Simulation summary

Q: What does r²SCAN give for the C-H interstitial pair in Cu in Fm$\bar{3}$m (108-site supercell, C–H distance 2.73 Å, 2 shared host neighbors, C coordinated by 6 Cu and H by 6 Cu) (remark: not checked against measurements)?
A: The binding energy (positive if they attract) is -0.048 eV.

Q: What does r2SCAN+rVV10 on rev-vdW-DF2 geometries give for one Ti atom on free-standing pristine monolayer 1H-NbS2 (remark: this method missed its lab check; noisy, as this method makes the sheet falsely magnetic)?
A: The binding energy (at its deepest site, against the free atom, positive if bound) is 6.16 eV and the energy relative to the free atom (at the transition state for passing through) is -2.70 eV.

Q: What does RPBE on r2SCAN+rVV10 geometries give for 1T-TiS$_2$ monolayer, free-standing, with adjacent upper-face and lower-face S vacancies at minimum separation and one Ni atom (remark: the same calculation in r2SCAN+rVV10 missed its lab check; includes a lasting relaxation of the sheet; the empty opening is metastable)?
A: The binding energy (at its deepest site, against the free atom, positive if bound) is 4.19 eV, the energy relative to the free atom (at the transition state for passing through) is -2.70 eV, the energy relative to an adatom on the pristine sheet (at its deepest site) is -0.19 eV and the energy relative to an adatom on the pristine sheet (at the transition state for passing through) is 1.30 eV.

Q: What does RPBE on r2SCAN+rVV10 geometries give for one W atom on free-standing graphene with a trivacancy (remark: the same calculation in r2SCAN+rVV10 missed its lab check)?
A: The binding energy (at its deepest site, against the free atom, positive if bound) is 8.58 eV and the energy relative to an adatom on the pristine sheet (at its deepest site) is -8.53 eV.

Task: estimate the r²SCAN result for a pair of substitutional aluminum atoms on the Mo sublattice of Mo in Im$\bar{3}$m (supercell of 108 sites, pair distance 4.46 Å, ideal sites 4.46 Å apart, 2 shared host neighbours) (remark: this method missed its lab check on indium's pairs in Cu and Ag; may not be converged with the k-mesh).
Answer: binding energy (positive if they attract) -0.044 eV

Task: estimate the RPBE on r2SCAN+rVV10 geometries result for single Mo atom on freestanding pristine monolayer 1T-SnS$_2$ (remark: the same calculation in r2SCAN+rVV10 missed its lab check; may not be converged).
Answer: binding energy (at its deepest site, against the free atom, positive if bound) 5.81 eV and energy relative to the free atom (at the transition state for passing through) -2.52 eV

Task: estimate the RPBE on r2SCAN+rVV10 geometries result for Rh/GaS monolayer with one upper-face S monovacancy (one Rh atom, no substrate) (remark: the same calculation in r2SCAN+rVV10 missed its lab check).
Answer: binding energy (at its deepest site, against the free atom, positive if bound) 5.41 eV, energy relative to the free atom (at the transition state for passing through) -1.69 eV, energy relative to an adatom on the pristine sheet (at its deepest site) -3.64 eV and energy relative to an adatom on the pristine sheet (at the transition state for passing through) 0.08 eV

Q: What does r2SCAN+rVV10 give for single Bi atom on freestanding 1H-phase MoSe$_2$ monolayer with two Se vacancies on opposite faces at nearest sites (remark: this method missed its lab check)?
A: The binding energy (at its deepest site, against the free atom, positive if bound) is 2.58 eV, the energy relative to the free atom (at the transition state for passing through) is -0.11 eV, the energy relative to bulk Bi (at its deepest site) is -0.03 eV, the energy relative to bulk Bi (at the transition state for passing through) is 2.44 eV, the energy relative to an adatom on the pristine sheet (at its deepest site) is -2.25 eV and the energy relative to an adatom on the pristine sheet (at the transition state for passing through) is 0.22 eV.

Task: estimate the RPBE on r2SCAN+rVV10 geometries result for lone rhenium atom on a free-standing one-layer 1H-MoS$_2$ membrane with a small pore of two neighbouring missing S columns (remark: the same calculation in r2SCAN+rVV10 missed its lab check; a second code binds it more weakly).
Answer: binding energy (at its deepest site, against the free atom, positive if bound) 4.88 eV and energy relative to the free atom (at the transition state for passing through) -2.75 eV

Task: estimate the rev-vdW-DF2 on r2SCAN+rVV10 geometries result for Fe adatom on a free-standing h-BN monolayer with a 21.8° 5-7 grain boundary with B-B bonds (remark: the same calculation in r2SCAN+rVV10 missed its lab check).
Answer: binding energy (at its deepest site, against the free atom, positive if bound) 1.11 eV, energy relative to the free atom (at the transition state for passing through) 0.30 eV, energy relative to an adatom on the pristine sheet (at its deepest site) -0.82 eV and energy relative to an adatom on the pristine sheet (at the transition state for passing through) 0.59 eV

Q: What does rev-vdW-DF2 give for single Sn atom on freestanding pristine monolayer 1H-TaS$_2$ (remark: the same calculation in r2SCAN+rVV10 missed its lab check)?
A: The binding energy (at its deepest site, against the free atom, positive if bound) is 3.88 eV, the energy relative to the free atom (at the transition state for passing through) is 1.99 eV, the energy relative to bulk Sn (at its deepest site) is -0.59 eV and the energy relative to bulk Sn (at the transition state for passing through) is 5.28 eV.

Task: estimate the HSE06+rVV10 on r2SCAN+rVV10 geometries result for single Pb atom on free-standing graphene with a six-atom vacancy (one ring removed) whose 6 edge atoms are substituted by N (remark: the same calculation in r2SCAN+rVV10 missed its lab check).
Answer: binding energy (at its deepest site, against the free atom, positive if bound) 4.56 eV and energy relative to an adatom on the pristine sheet (at its deepest site) -4.10 eV

Task: estimate the RPBE on rescaled r2SCAN geometries result for the substitutional-interstitial Ti-O pair (Ti on the Al site) in CuAl$_2$ in I4/mcm (θ phase structure, 96-site supercell, 3.68 Å apart, sharing 1 host neighbour, O beside 4 Al) (remark: not checked against measurements; the interaction reaches far, so further shells and periodic images may matter).
Answer: binding energy (positive if they attract) 0.092 eV

Task: estimate the RPBE on rev-vdW-DF2 geometries result for single Bi atom on free-standing monolayer 1H-TaS$_2$ with one S of the top layer substituted by O (remark: the same calculation in r2SCAN+rVV10 missed its lab check; a site away from the opening is lower).
Answer: binding energy (at its deepest site, against the free atom, positive if bound) 1.46 eV and energy relative to an adatom on the pristine sheet (at its deepest site) -0.02 eV

Task: estimate the RPBE on r2SCAN+rVV10 geometries result for isolated Al atom on defective free-standing ML 1H-MoTe$_2$ (one V_Te, upper Te sublayer) (remark: the same calculation in r2SCAN+rVV10 missed its lab check).
Answer: binding energy (at its deepest site, against the free atom, positive if bound) 3.16 eV, energy relative to the free atom (at the transition state for passing through) -0.11 eV, energy relative to an adatom on the pristine sheet (at its deepest site) -2.23 eV and energy relative to an adatom on the pristine sheet (at the transition state for passing through) 0.83 eV

Task: estimate the RPBE on r2SCAN+rVV10 geometries result for individual Cr atom on a substrate-free, vacancy-free h-BN single layer (remark: the same calculation in r2SCAN+rVV10 missed its lab check).
Answer: binding energy (at its deepest site, against the free atom, positive if bound) -0.13 eV and energy relative to the free atom (at the transition state for passing through) 5.78 eV

Q: What does r2SCAN+rVV10 give for a single Au adatom on freestanding graphene with a divacancy passivated by 4 H atoms, one per edge atom (remark: this method missed its lab check)?
A: The binding energy (at its deepest site, against the free atom, positive if bound) is 0.94 eV, the energy relative to the free atom (at the transition state for passing through) is 1.13 eV, the energy relative to bulk Au (at its deepest site) is 2.87 eV, the energy relative to bulk Au (at the transition state for passing through) is 4.95 eV, the energy relative to an adatom on the pristine sheet (at its deepest site) is -0.44 eV and the energy relative to an adatom on the pristine sheet (at the transition state for passing through) is 1.64 eV.

Q: What does r2SCAN+rVV10 give for calcium adatom on freestanding polycrystalline-type graphene with a 21.8° tilt grain boundary of pentagon-heptagon (5-7) dislocations (remark: this method missed its lab check)?
A: The binding energy (at its deepest site, against the free atom, positive if bound) is 2.10 eV, the energy relative to the free atom (at the transition state for passing through) is 7.82 eV, the energy relative to bulk Ca (at its deepest site) is 0.14 eV, the energy relative to bulk Ca (at the transition state for passing through) is 10.06 eV, the energy relative to an adatom on the pristine sheet (at its deepest site) is -0.90 eV and the energy relative to an adatom on the pristine sheet (at the transition state for passing through) is 9.02 eV.

Task: estimate the r2SCAN+rVV10 result for Pd adatom on freestanding 1H-MoS$_2$ (monolayer, ε = 2% biaxial tension) with one S vacancy on each side, nearest to each other (remark: this method missed its lab check).
Answer: binding energy (at its deepest site, against the free atom, positive if bound) 4.47 eV, energy relative to the free atom (at the transition state for passing through) -1.98 eV, energy relative to bulk Pd (at its deepest site) -0.04 eV, energy relative to bulk Pd (at the transition state for passing through) 2.46 eV, energy relative to an adatom on the pristine sheet (at its deepest site) -1.70 eV and energy relative to an adatom on the pristine sheet (at the transition state for passing through) 0.79 eV

Q: What does rev-vdW-DF2 on r2SCAN+rVV10 geometries give for lone hafnium atom on a free-standing one-layer 1H-WS$_2$ membrane with a small pore of two neighbouring missing S columns (remark: the same calculation in r2SCAN+rVV10 missed its lab check)?
A: The binding energy (at its deepest site, against the free atom, positive if bound) is 6.34 eV, the energy relative to the free atom (at the transition state for passing through) is -2.83 eV, the energy relative to an adatom on the pristine sheet (at its deepest site) is -4.32 eV and the energy relative to an adatom on the pristine sheet (at the transition state for passing through) is -0.81 eV.

Q: What does RPBE on r2SCAN+rVV10 geometries give for single Mn atom on free-standing graphene with a six-atom vacancy (one ring removed) whose 6 edge atoms are each terminated by one F (remark: the same calculation in r2SCAN+rVV10 missed its lab check; a lower state that displaces an atom of the sheet isn't counted)?
A: The binding energy (at its deepest site, against the free atom, positive if bound) is 0.01 eV and the energy relative to an adatom on the pristine sheet (at its deepest site) is -0.25 eV.

Task: estimate the rev-vdW-DF2 on r2SCAN+rVV10 geometries result for one Cd atom on free-standing graphene with a six-atom hole (one ring) whose 6 rim atoms are replaced by O (remark: the same calculation in r2SCAN+rVV10 missed its lab check).
Answer: binding energy (at its deepest site, against the free atom, positive if bound) 0.15 eV, energy relative to the free atom (at the transition state for passing through) 0.60 eV, energy relative to an adatom on the pristine sheet (at its deepest site) -0.01 eV and energy relative to an adatom on the pristine sheet (at the transition state for passing through) 0.74 eV

Q: What does rev-vdW-DF2 on r2SCAN+rVV10 geometries give for 1T-SnS$_2$ monolayer, free-standing, with adjacent upper-face and lower-face S vacancies at minimum separation and one Mg atom (remark: the same calculation in r2SCAN+rVV10 missed its lab check)?
A: The binding energy (at its deepest site, against the free atom, positive if bound) is 3.54 eV and the energy relative to an adatom on the pristine sheet (at its deepest site) is -1.40 eV.

Task: estimate the PBEsol on rescaled r2SCAN geometries result for a pair of N atoms occupying interstitial sites in Al in Fm$\bar{3}$m (108-atom host supercell, solutes separated by 3.20 Å, no host atom adjacent to both, 4 aluminum atoms around each nitrogen) (remark: not checked against measurements; takes r2SCAN's k-mesh correction, which is too large for this functional; the interaction reaches far, so further shells and periodic images may matter).
Answer: binding energy (positive if they attract) 0.168 eV